Calculated properties

## C16H28N2S2Zn (C2, No. 5)
rVV10 results
energy of formation: -0.18 eV per atom

## GaBAs2 (R3m)
DFT-PBEsol results
energy of formation: 0.03 eV per atom

## LaPt3B (P4mm, No. 99)
hybrid DFT (HSE06) results
energy of formation: -1.03 eV per atom

## Nb2TiWC4 (P3m1)
DFT-PBEsol results
energy of formation: -0.06 eV per atom

## Au6InSn2 (C2/m, No. 12)
rMS-RPBEl results
energy of formation: -0.12 eV per atom

## YB12 (yttrium dodecaboride) (Fm-3m, No. 225)
DFT (r2SCAN) results
energy of formation: -0.27 eV per atom

## CdIn2O4 (P-42m)
rSCAN results
energy of formation: -1.41 eV per atom

## Fe4Ga (I4/m, No. 87)
RPA@PBEsol results
remark: doubtful: it includes the strain energy of another functional's geometry
energy of formation: -0.07 eV per atom

## cubic Laves phase UIr2
PET-OMat-S (machine-learned potential) results
energy of formation: -0.60 eV per atom

## LiScTiCoCu2Al3 (Pm, No. 6)
DFT-PBEsol results
energy of formation: -0.33 eV per atom

## In4Al2NSb5 (Pm, No. 6)
DFT (r2SCAN) results
energy of formation: -0.08 eV per atom

## LiMgPdSn (P4_222, No. 93)
rev-vdW-DF2 results
remark: doubtful: it includes the strain energy of another functional's geometry
energy of formation: -0.38 eV per atom

## ZnBi2O6 (Pnnm, No. 58)
AM05 results
remark: doubtful: it includes the strain energy of another functional's geometry
energy of formation: -0.87 eV per atom

## Cr3Sn (Pm-3n)
WC results
remark: doubtful: it includes the strain energy of another functional's geometry
energy of formation: 0.30 eV per atom

## WTiSe4 (Cmmm, No. 65)
hybrid DFT (HSE06) results
remark: doubtful: it includes the strain energy of another functional's geometry
energy of formation: -0.54 eV per atom

## Tl5HF4 (C2/m)
PET-MAD-S 1.6 (machine-learned potential) results
energy of formation: -1.40 eV per atom

## Rh5Au (P4/mmm)
AM05 results
remark: doubtful: it includes the strain energy of another functional's geometry
energy of formation: 0.08 eV per atom

## ZrWTi3C5 (R3m, No. 160)
PET-MAD-S 1.6 (machine-learned potential) results
energy of formation: -0.82 eV per atom

## Mn6FeGaO2 (Fm-3m, No. 225)
RPA@PBEsol results
remark: doubtful: it includes the strain energy of another functional's geometry
energy of formation: -0.43 eV per atom

## Ti3Cu5Al2 (P4/mmm, No. 123)
SevenNet-0 (machine-learned potential) results
energy of formation: -0.20 eV per atom

## In4BiTe3 (I4/mmm, No. 139)
RPA@r2SCAN results
energy of formation: -0.28 eV per atom

## ordered Ba0.5Ca0.5Mg2Sb2 (Cmmm, No. 65)
PET-OMAD-S (machine-learned potential) results
energy of formation: -0.66 eV per atom

## Sn3ZrS3Se5 (Cm, No. 8)
rev-vdW-DF2 results
energy of formation: -0.64 eV per atom

## Hf3Ni4 (I4/mmm)
DFT (r2SCAN) results
energy of formation: -0.30 eV per atom

## Ti2InN (R3m, No. 160)
MS2 results
remark: doubtful: it includes the strain energy of another functional's geometry
energy of formation: -1.12 eV per atom

## Ca2Au2Cu3 (C2/m, No. 12)
PET-MAD-S 1.6 (machine-learned potential) results
energy of formation: -0.38 eV per atom

## La3YLu2O9 (P3m1, No. 156)
WC results
remark: doubtful: it includes the strain energy of another functional's geometry
energy of formation: -3.55 eV per atom

## MgHfTiAg (P4mm, No. 99)
PET-MAD-S 1.6 (machine-learned potential) results
energy of formation: -0.04 eV per atom

## Sn2Pb13Si (P3m1, No. 156)
DFT-PBEsol results
energy of formation: 0.34 eV per atom

## Co2PdSi2 (P4/mbm, No. 127)
PET-OMat-S (machine-learned potential) results
energy of formation: -0.53 eV per atom

## CuWS2Se2 (P-3m1, No. 164)
r2SCAN+rVV10 results
energy of formation: -0.11 eV per atom

## LaZn3Al (I4mm, No. 107)
WC results
energy of formation: -0.35 eV per atom